DFT results

MgMn$_{4}$GaC$_{2}$ [P$\bar{6}$m2] was studied in r2SCAN, where its formation energy from the elements equals -0.09 eV per atom.

Within r2SCAN, BeCdSi$_{2}$As$_{4}$ [I$\bar{4}$] is found to have a m*$_{DOS}$ (electrons) of 0.74 m_e, an effective conduction band density of states (300 K) of 1.6e+19 per cm³, an energy separation between the two lowest conduction bands of 0.12 eV, a valence-band hole effective mass of 0.39 m_e, a hole density-of-states effective mass of 0.97 m_e and a VB effective density of states at 300 K of 2.4e+19 per cm³.

PtAg$_{3}$ [P4/mmm] was studied in r2SCAN, where its n(Pt 5d) per atom summed over filled states equals 9.2, its occupied Pt 5d band center relative to the Fermi level equals -2.43 eV, its n(Ag 4d) per atom summed over filled states equals 9.9 and its occupied Ag 4d band center relative to the Fermi level equals -4.61 eV.

Within r2SCAN, ordered Ba$_{0.5}$Sr$_{0.5}$Ga$_{2}$ [Immm] is found to have a formation energy from the elements of -0.58 eV per atom.

Pd$_{6}$AgAu$_{3}$ [P2$_{1}$/m] was studied in r2SCAN, where its calculated E$_{g}$^SOC equals 0.00 eV.

HfCoSi3 [Cmmm] was studied in r2SCAN, where its ⟨V$_{Bader}$⟩(Hf) equals 13.6 Å^3, its ⟨V$_{Bader}$⟩(Co) equals 14.8 Å^3 and its ⟨V$_{Bader}$⟩(Si) equals 14.9 Å^3.

LaPt$_{4}$Sn$_{2}$ [I4/mcm] was studied in r2SCAN, where its formation energy from the elements equals -0.77 eV per atom.

Sc$_{4}$Ir$_{7}$Si$_{6}$ [Im$\bar{3}$m] was studied in r2SCAN, where its reflectance at 450 nm equals 50 %, its reflectance at 550 nm equals 50 %, its reflectance at 633 nm equals 46 % and its reflectance at 650 nm equals 45 %.

Within r2SCAN, Ba$_{6}$Y$_{2}$PtRu$_{3}$O$_{18}$ [P3m1] is found to have a first-neighbor distance r(Ru–O) of 1.91 Å, a first-neighbor distance r(Pt–O) of 1.98 Å, a first-neighbor distance r(Y–O) of 2.17 Å and a first-neighbor distance r(Ba–O) of 2.78 Å.

Within HSE06, Li$_{3}$V(PO$_{4}$)$_{2}$ [P$\bar{1}$] is found to have a calculated band gap E$_{g}$ of 3.44 eV.

Within r2SCAN, PtCuAu$_{6}$ [P4/mmm] is found to have a formation energy from the elements of 0.00 eV per atom.

Zr$_{3}$Cu$_{4}$Si$_{6}$ [I4/mmm] was studied in r2SCAN, where its mean imaginary part of the interband dielectric function from 800 to 2500 nm equals 36.

Ag5Au4Al2 [P2/m] was studied in r2SCAN, where its first-neighbor distance r(Au–Al) equals 2.57 Å, its first-neighbor distance r(Ag–Al) equals 2.75 Å and its first-neighbor distance r(Ag–Ag) equals 2.80 Å.

triclinic USe2I2 [P-1] was studied in HSE06, where its calculated band gap E$_{g}$ equals 2.16 eV.

Within HSE06, K$_{3}$Ca$_{2}$SbO$_{6}$ [C2/m] is found to have a calculated band gap E$_{g}$ of 4.51 eV.

Sb4As3Se [Pm] was studied in r2SCAN+rVV10, where its reflectance at 450 nm equals 73 %, its reflectance at 550 nm equals 74 %, its reflectance at 633 nm equals 74 % and its reflectance at 650 nm equals 74 %.